Task: estimate the HSE06@PBE result for O13Pb4Sb2Zr2 (#44).
Answer: calculated energy gap 2.54 eV